Computed values

1. zircon (ZrSiO4), P(Si)–Y(Zr), ground-state structure at each charge state q: r2SCAN meta-GGA (remark: the pair may not be bound; not checked against measurements) relaxation volume in charge state -2 with the Fermi level at the valence band maximum 13.8 Å³, relaxation volume in charge state -2 with the Fermi level at the conduction band minimum 5.0 Å³, dE_f/dε_∥ ((001) biaxial strain, tension positive, charge state -2, EF = E_VBM) -165 meV/%, dE_f/dε for uniaxial stress ∥ [100] (ε > 0 in tension, q = -2, EF = E_VBM, min. over orientations) -81 meV/%, maximum strain derivative of the defect formation energy over orientations, uniaxial tension along [100], charge state -2, Fermi level at the VBM -77 meV/%
2. wurtzite AlN in P6_3mc, S(N)–v(Al), ground-state structure at each charge state q: HSE06 hybrid DFT (remark: not checked against measurements) relaxation volume in charge state -1 with the Fermi level at the valence band maximum 11.1 Å³, relaxation volume in charge state -1 with the Fermi level at the conduction band minimum 4.1 Å³, dE_f/dε_∥ ((001) biaxial strain, tension positive, charge state -1, EF = E_VBM) -309 meV/%, dE_f/dε for uniaxial stress ∥ [100] (ε > 0 in tension, q = -1, EF = E_VBM, min. over orientations) -125 meV/%, maximum strain derivative of the defect formation energy over orientations, uniaxial tension along [100], charge state -1, Fermi level at the VBM -82 meV/%
3. 4H-SiC in P63mc, Cl on C's site next to Sc on Si's site, in its lowest form at each charge: r2SCAN meta-GGA (remark: not checked against measurements) relaxation volume in charge state +2 with the Fermi level at the valence band maximum 18.8 Å³, relaxation volume in charge state +2 with the Fermi level at the conduction band minimum 19.5 Å³, dE_f/dε_∥ ((001) biaxial strain, tension positive, charge state +2, EF = E_VBM) -720 meV/%, strain derivative of the defect formation energy under uniaxial tension along [100], charge state +2, Fermi level at the VBM -288 meV/%
4. monoclinic HfO2 in P21/c, In on Hf's site next to Mg on Hf's site, in its lowest form at each charge: r2SCAN meta-GGA (remark: not checked against measurements) relaxation volume in charge state -1 with the Fermi level at the valence band maximum 3.9 Å³, relaxation volume in charge state -1 with the Fermi level at the conduction band minimum 3.0 Å³, dE_f/dε_∥ ((001) biaxial strain, tension positive, charge state -1, EF = E_VBM) -61 meV/%, strain derivative of the defect formation energy under uniaxial tension along [100], charge state -1, Fermi level at the VBM -92 meV/%
5. WSi2 in I4/mmm, phosphorus trapped by the silicon vacancy, P coordinated by 5 W and 9 Si: r2SCAN meta-GGA (remark: rough, from a coarse k-mesh) relaxation volume -0.5 Å³
6. Hf2Si in I4/mcm, C on Si's site near Si on Hf's site: r2SCAN meta-GGA point-defect relaxation volume from a 192-site supercell calculation -14.6 Å³, separation between the defect atom and its nearest Si neighbour 2.09 Å
7. face-centered cubic Co, Ga(Co): RPBE (remark: this method missed its lab check) relaxation volume 2.6 Å³, dE_f/dε for biaxial strain in the (111) plane, tension positive -44 meV/%, ∂E_form/∂ε for [100] uniaxial loading with free lateral relaxation, tensile strain positive -8 meV/%
8. diamond cubic Si, Au(Si)–Se(Si), ground-state structure at each charge state q: r2SCAN meta-GGA (remark: the spin is unsure) relaxation volume in charge state +1 with the Fermi level at the valence band maximum 9.2 Å³, relaxation volume in charge state +1 with the Fermi level at the conduction band minimum 6.3 Å³, dE_f/dε_∥ ((001) biaxial strain, tension positive, charge state +1, EF = E_VBM) -70 meV/%, dE_f/dε for uniaxial stress ∥ [110] (ε > 0 in tension, q = +1, EF = E_VBM, min. over orientations) -59 meV/%, maximum strain derivative of the defect formation energy over orientations, uniaxial tension along [110], charge state +1, Fermi level at the VBM -7 meV/%
9. monoclinic ZrO2, Cl(O)–Ta(Zr), ground-state structure at each charge state q: r2SCAN meta-GGA (remark: not checked against measurements) relaxation volume in charge state 0 2.1 Å³
10. Si2N2O in Cmc2_1, N(O)–v(O), ground-state structure at each charge state q: HSE06 hybrid DFT (remark: not checked against measurements) relaxation volume in charge state +1 with the Fermi level at the valence band maximum 8.4 Å³, relaxation volume in charge state +1 with the Fermi level at the conduction band minimum 17.7 Å³, dE_f/dε_∥ ((001) biaxial strain, tension positive, charge state +1, EF = E_VBM) -155 meV/%, strain derivative of the defect formation energy under uniaxial tension along [100], charge state +1, Fermi level at the VBM -42 meV/%
11. alpha-Al2O3, Rh(i), ground-state structure at each charge state q: r2SCAN meta-GGA (remark: not checked against measurements) relaxation volume in charge state +1 with the Fermi level at the valence band maximum 17.3 Å³, relaxation volume in charge state +1 with the Fermi level at the conduction band minimum 25.2 Å³
12. Re in P63/mmc, N trapped at a vacancy, N next to 5 Re: r2SCAN meta-GGA (remark: rough, from a coarse k-mesh) relaxation volume 0.7 Å³
13. fcc Ni, Ag(Ni)–v(Ni), ground-state configuration along the migration path: RPBE (remark: this method missed its lab check) relaxation volume 3.2 Å³
14. Zr4Al3 in P6/mmm, rearranged defect originating from N_Zr, initially on the 2e Zr site: r2SCAN meta-GGA (remark: a host atom left its site as it relaxed; it's magnetic in only some functionals) point-defect relaxation volume from a 189-site supercell calculation -5.5 Å³, separation between the defect atom and its nearest Zr neighbour 2.01 Å, Δr(N) from the original site center 1.54 Å, Bader net charge of the nitrogen atom forming the defect -1.76 e
15. Ti5Si3 in P6_3/mcm, He interstitial migration, highest saddle point on the [001] migration path, He adjacent to 6 Ti: r2SCAN meta-GGA (remark: rough, from a coarse k-mesh) relaxation volume 5.7 Å³
16. ordered Hf0.5Zr0.5O2 in Pc, F(O)–La(Hf), ordered phase of the alloy, minimum-energy defect configuration at each q: r2SCAN meta-GGA (remark: not checked against measurements) relaxation volume in charge state 0 13.9 Å³, formation energy sensitivity to equibiaxial tensile strain in the (001) plane for the defect with charge 0, ∂E_form/∂ε -250 meV/%, slope of defect formation energy vs. axial tensile strain, uniaxial stress in the [100] direction, q = 0 -67 meV/%
17. RhAl in Pm-3m, Ar(i), lowest-energy site, Ar coordinated by 2 Al and 4 Rh: r2SCAN meta-GGA (remark: rough, from a coarse k-mesh) relaxation volume 30.1 Å³
18. α-quartz SiO2, Ge(Si)–N(O), ground-state structure at each charge state q: r2SCAN meta-GGA (remark: not checked against measurements) relaxation volume in charge state -1 with the Fermi level at the valence band maximum 7.7 Å³, relaxation volume in charge state -1 with the Fermi level at the conduction band minimum -7.3 Å³, dE_f/dε_∥ ((001) biaxial strain, tension positive, charge state -1, EF = E_VBM) -35 meV/%, dE_f/dε for uniaxial stress ∥ [100] (ε > 0 in tension, q = -1, EF = E_VBM, min. over orientations) -24 meV/%, maximum strain derivative of the defect formation energy over orientations, uniaxial tension along [100], charge state -1, Fermi level at the VBM -9 meV/%
19. HfN in Fm-3m, He interstitial migration, at the highest-energy saddle point for 3D diffusion, He coordinated by 2 Hf and 2 N: r2SCAN meta-GGA (remark: rough, from a coarse k-mesh) relaxation volume 7.5 Å³
20. W2C in P-31m, N trapped at a vacancy of W, N next to 5 W and 2 C: r2SCAN meta-GGA (remark: rough, from a coarse k-mesh) relaxation volume -0.5 Å³
21. Ti2AlC in P6_3/mmc, He interstitial migration, highest saddle point for diffusion in the (001) plane, He coordinated by 1 Ti and 2 Al: r2SCAN meta-GGA (remark: rough, from a coarse k-mesh) relaxation volume 3.1 Å³
22. tetragonal rutile SnO2, N(O)–Ta(Sn), ground-state structure at each charge state q: DD-r2SCAN (remark: the pair may not be bound; not checked against measurements) relaxation volume in charge state +1 with the Fermi level at the valence band maximum 1.3 Å³, relaxation volume in charge state +1 with the Fermi level at the conduction band minimum 9.9 Å³
23. β-Si3N4, Hf(Si)–O(N), ground-state structure at each charge state q: HSE06 hybrid DFT (remark: not checked against measurements) relaxation volume in charge state +1 with the Fermi level at the valence band maximum 10.3 Å³, relaxation volume in charge state +1 with the Fermi level at the conduction band minimum 12.5 Å³, dE_f/dε_∥ ((001) biaxial strain, tension positive, charge state +1, EF = E_VBM) -235 meV/%, dE_f/dε for uniaxial stress ∥ [100] (ε > 0 in tension, q = +1, EF = E_VBM, min. over orientations) -150 meV/%, maximum strain derivative of the defect formation energy over orientations, uniaxial tension along [100], charge state +1, Fermi level at the VBM -3 meV/%
24. rocksalt ZrN, P(Zr): RPBE (remark: not checked against measurements) relaxation volume -0.2 Å³, dE_f/dε for biaxial strain in the (001) plane, tension positive 5 meV/%, ∂E_form/∂ε for [100] uniaxial loading with free lateral relaxation, tensile strain positive 2 meV/%